Computed values

With PBEsol, we obtain for Sc2TiZnN (space group P4/mmm) an elastic constant C33 of 297.8 GPa, an elastic constant C44 of 95.55 GPa, a Drude plasma energy (mean over directions) of 2.946 eV, a Drude plasma energy (in the basal plane) of 2.624 eV, a Drude plasma energy (along c) of 3.500 eV and a resistivity times mean free path, ρλ (mean over directions) of 19.68 10⁻¹⁶ Ω m².
With PBEsol, we obtain for HfZr4TaN6 (space group P3m1) an elastic constant C33 of 559.5 GPa, an elastic constant C44 of 136.7 GPa, a Poisson's ratio (Hill average) of 0.251, a longitudinal speed of sound in a polycrystal of 7.196 km/s, a transverse speed of sound in a polycrystal of 4.151 km/s and an elastic Debye temperature of 608.7 K.
With HSE06, we obtain for Lu2RuNi3 (space group R-3m) an elastic constant C33 of 195.1 GPa, an elastic constant C44 of 38.99 GPa, a Poisson's ratio (Hill average) of 0.370, a longitudinal speed of sound in a polycrystal of 4.183 km/s, a transverse speed of sound in a polycrystal of 1.903 km/s and an elastic Debye temperature of 258.1 K.
With LDA, we obtain for Al3BN2P2 (space group P-4m2) an elastic constant C33 of 221.9 GPa, an elastic constant C44 of 131.4 GPa, a Poisson's ratio (Hill average) of 0.232, a Vickers hardness (empirical estimate) of 15.15 GPa, a longitudinal speed of sound in a polycrystal of 9.770 km/s and a transverse speed of sound in a polycrystal of 5.771 km/s.
With PBEsol, we obtain for Li2SiF6 (space group P-31m) an elastic constant C33 of 163.8 GPa, an elastic constant C44 of 38.02 GPa, a Poisson's ratio (Hill average) of 0.233, a longitudinal speed of sound in a polycrystal of 6.237 km/s, a transverse speed of sound in a polycrystal of 3.679 km/s and an elastic Debye temperature of 579.8 K.
With PBEsol, we obtain for BaRu2BP (space group I4mm) an elastic constant C33 of 108.2 GPa, an elastic constant C44 of 29.79 GPa, a Drude plasma energy (mean over directions) of 2.719 eV, a Drude plasma energy (in the basal plane) of 2.964 eV, a Drude plasma energy (along c) of 2.147 eV and a resistivity times mean free path, ρλ (mean over directions) of 34.10 10⁻¹⁶ Ω m².
With HSE06, we obtain for NbRuSi (space group P4/nmm) an elastic constant C33 of 400.7 GPa, an elastic constant C44 of 85.36 GPa, a Poisson's ratio (Hill average) of 0.315, a longitudinal speed of sound in a polycrystal of 6.283 km/s, a transverse speed of sound in a polycrystal of 3.262 km/s and an elastic Debye temperature of 439.8 K.
Calculations on HfTa2V3C6 (space group P4/mmm) with PBEsol yield an elastic constant C33 of 690.0 GPa, an elastic constant C44 of 180.8 GPa, a Poisson's ratio (Hill average) of 0.215, a longitudinal speed of sound in a polycrystal of 7.559 km/s, a transverse speed of sound in a polycrystal of 4.552 km/s and an elastic Debye temperature of 691.5 K.
With HSE06, we obtain for V6WPt (space group I4/mmm) an elastic constant C33 of 421.9 GPa, an elastic constant C44 of 63.79 GPa, a Poisson's ratio (Hill average) of 0.339, a longitudinal speed of sound in a polycrystal of 5.893 km/s, a transverse speed of sound in a polycrystal of 2.912 km/s and an elastic Debye temperature of 409.3 K.
With PBEsol, we obtain for Ga2Al5As5Sb2 (space group R3m) an elastic constant C33 of 129.2 GPa, an elastic constant C44 of 32.31 GPa, a Poisson's ratio (Hill average) of 0.263, a Vickers hardness (empirical estimate) of 5.556 GPa, a longitudinal speed of sound in a polycrystal of 5.137 km/s and a transverse speed of sound in a polycrystal of 2.912 km/s.
With PBEsol, we obtain for Bi2Sn3Sb6 (space group R3m) an elastic constant C33 of 59.45 GPa, an elastic constant C44 of 37.03 GPa, a Poisson's ratio (Hill average) of 0.275, a longitudinal speed of sound in a polycrystal of 3.219 km/s, a transverse speed of sound in a polycrystal of 1.792 km/s and an elastic Debye temperature of 191.7 K.
Calculations on YPd2Al3 (space group P6/mmm) with HSE06 yield an elastic constant C33 of 261.3 GPa, an elastic constant C44 of 74.13 GPa, a Poisson's ratio (Hill average) of 0.251, a longitudinal speed of sound in a polycrystal of 5.965 km/s, a transverse speed of sound in a polycrystal of 3.438 km/s and an elastic Debye temperature of 437.9 K.
With r²SCAN, we obtain for Mg2Cd3S5 (space group I-4m2) an elastic constant C33 of 72.18 GPa, an elastic constant C44 of 27.84 GPa, a Poisson's ratio (Hill average) of 0.362, a longitudinal speed of sound in a polycrystal of 4.784 km/s, a transverse speed of sound in a polycrystal of 2.227 km/s and an elastic Debye temperature of 258.0 K.
Calculations on Sc5Co4Cu (space group P4/mmm) with PBEsol yield an elastic constant C33 of 193.6 GPa, an elastic constant C44 of 54.89 GPa, a Poisson's ratio (Hill average) of 0.305, a longitudinal speed of sound in a polycrystal of 5.783 km/s, a transverse speed of sound in a polycrystal of 3.060 km/s and an elastic Debye temperature of 413.8 K.
With HSE06, we obtain for ZrCoGe2 (space group P4/nmm) an elastic constant C33 of 204.1 GPa, an elastic constant C44 of 109.6 GPa, a Poisson's ratio (Hill average) of 0.226, a longitudinal speed of sound in a polycrystal of 5.877 km/s, a transverse speed of sound in a polycrystal of 3.497 km/s and an elastic Debye temperature of 458.9 K.
Calculations on SrH2CdO2Cl2 (space group P3m1) with PBEsol yield an elastic constant C33 of 48.73 GPa, an elastic constant C44 of 13.37 GPa, a Poisson's ratio (Hill average) of 0.355, a longitudinal speed of sound in a polycrystal of 3.996 km/s, a transverse speed of sound in a polycrystal of 1.895 km/s and an elastic Debye temperature of 251.1 K.